crystal & case & functional & remark & shift of the vacuum level from the unmodified surface (against the potential deep in the slab) [eV] \\
\hline
bare TiO2-terminated tetragonal SrTiO3(001) after adsorption of 2.5 HBr per nm² & 1.21 nm² cell & HSE06//r2SCAN+rVV10 & a rebuilt layer, which a real surface needn't reach & 1.15 \\
F-exchanged Ge(100)-(2×1):Cl (one Cl per dimer atom) with 3.1 Cl per nm² converted to F & 1.28 nm² cell & r2SCAN+rVV10 & this method missed its lab check on level shifts & 0.32 \\
initially bare anatase TiO2(001), after adsorbing 7.0 HF per nm² & 1.28 nm² cell & HSE06//r2SCAN+rVV10 & a rebuilt layer, which a real surface needn't reach; the starting surface has a lower form & 0.41 \\
initially clean β-Si3N4(10-10) surface after adsorption of 6.8 HBr molecules per nm² & 1.32 nm² cell & RPBE//r2SCAN+rVV10 & a rebuilt layer, which a real surface needn't reach & -0.40 \\
a rearranged form of bare monoclinic ZrO2(001), after replacing 0.9 O per nm² by 2 Br each & 1.07 nm² cell & rev-vdW-DF2//r2SCAN+rVV10 & - & 0.29 \\
Si(110):H, one H on each top Si atom, after substituting I for 2.4 H per nm² & 1.25 nm² cell & r2SCAN+rVV10 & this method missed its lab check on level shifts & 0.40 \\
initially bare 4H-SiC(11-20) slab + 1.9 Br nm⁻² & 1.07 nm² cell & rev-vdW-DF2//r2SCAN+rVV10 & r2SCAN+rVV10 missed its lab check on level shifts & 0.01 \\
HBr-covered hexagonal La2O3(0001) (1.7 HBr per nm², starting from the bare surface) & 1.20 nm² cell & r2SCAN+rVV10 & - & 0.58 \\
bixbyite-type Y2O3(111) prefluorinated with 3.1 F/nm² in bridge sites, after uptake of 4.1 HF/nm² & 1.94 nm² cell & RPBE//r2SCAN+rVV10 & a rebuilt layer, which a real surface needn't reach & -0.88 \\
diamond(100)-(2×1), with one H on each dimer atom, after replacing 15.8 H per nm² by Br & 1.01 nm² cell & HSE06//r2SCAN+rVV10 & a rebuilt layer, which a real surface needn't reach; r2SCAN+rVV10 missed its lab check on level shifts & 2.21 \\
F/H-terminated GaN(10-10) (F on every top Ga, H on every top N) with 8.1 HF nm⁻² adsorbed & 0.99 nm² cell & r2SCAN+rVV10 & a rebuilt layer, which a real surface needn't reach & 0.48 \\
initially bare amorphous Al2O3, after adsorbing 2.7 HBr per nm² & 1.11 nm² cell & r2SCAN+rVV10 & a rebuilt layer, which a real surface needn't reach; one patch of a glass that a learned potential made & 0.04 \\